DFT results

formula; space group; theory; shear modulus of elasticity [GPa]; Young's modulus of elasticity [GPa]; Poisson's ratio (μ); calculated density [g/cc]; B [GPa]; universal anisotropy; observed
La3IrPt2Zn3; P-62m; r2SCAN meta-GGA; 28.7; 77.9; 0.36; 10.2; 89.0; 0.38; -
Eu₃Ga₂As₄; C2/c; r²SCAN+rVV10; 30.3; 76.2; 0.26; 6.54; 51.8; 0.44; density = 6.327 g/cm³ (monoclinic, single crystal, 200 K, calculated from X-ray cell)